DFT results

crystal; symmetry; functional; elastic constant (C46) [GPa]
MnSi; P21/c; DFT-r2SCAN; 0.3